{"compound": "short-circuited CoSi2/o-Hf0.5Zr0.5O2/CoSi2 heterostructure (polar Pca2_1 phase, Si-terminated electrodes, all layers (001)-oriented)", "system": "8 cation planes thick, ordered alloy, fluorite-type CoSi2 strained to fit the film, abrupt single-domain model, polarization counted from cubic fluorite, with 1/2 N added for each outermost cation at its top interface, polarized toward the top interface, at the interface that the polarization points away from", "method": "r2SCAN+rVV10", "remark": "not checked against measurements; the electrode is strained by up to 5.1%", "areal density of contacts between hafnium in the film and silicon in the electrode [per nm²]": 11.4, "shortest distance from a film hafnium atom to an electrode silicon atom [Å]": 3.20, "mean contact distance d(Hf_film–Si_electrode) [Å]": 3.31}